Computed values

According to r2SCAN, Cu substituting for Sc at the coincidence interface of Al$_3$Sc(111) with Si-terminated 3C-SiC(111) (most stable site, one solute atom per 1.16 nm², matched at 4:13 surface cells, rotated by 13.9°, SiC strained by 4.1% and 4.1%) (remark: an idealized interface, with no sites tried inside the SiC) has a r$_{min}$(Cu–Si) measured from the solute of 2.42 Å, a r$_{min}$(Cu–Al) measured from the solute of 2.71 Å, a Q$_{Bader}$(Cu solute) of -0.60 e, an atomic magnetic moment of the Cu solute, Hirshfeld partitioning of 0.00 μ_B and an atomic volume of the Cu solute (Voronoi) of 15.9 Å³.